Simulation summary

r²SCAN gives one Ar atom captured by the Rh monovacancy in RhSi (rhodium silicide) (#62) (3 Rh and 5 Si around the Ar atom, Si of the host moved out of lattice position) an energy quantum of the softest of the three localised argon vibrations with the host held fixed of 25 meV, a ħω_2 of Ar in the frozen host (ω1 ≤ ω2 ≤ ω3) of 25 meV and a highest vibrational mode energy ħω of Ar (host atoms fixed) of 34 meV.
r²SCAN predicts that interstitial Ar in RuSi (Pm-3m) (most stable site, Ar takes a site of Si and pushes that atom out, Ar next to 8 Ru and 7 Si, host Si displaced off the lattice sites) has an energy quantum of the softest of the three localised argon vibrations with the host held fixed of 32 meV, a ħω_2 of Ar in the frozen host (ω1 ≤ ω2 ≤ ω3) of 36 meV and a highest vibrational mode energy ħω of Ar (host atoms fixed) of 37 meV.
r²SCAN gives interstitial Ar (Ar_i) in RhAl (rhodium aluminide) (#221) (energetically preferred site, Ar with 2 Al and 4 Rh neighbors) an energy quantum of the softest of the three localised argon vibrations with the host held fixed of 35 meV, a ħω_2 of Ar in the frozen host (ω1 ≤ ω2 ≤ ω3) of 38 meV and a highest vibrational mode energy ħω of Ar (host atoms fixed) of 41 meV.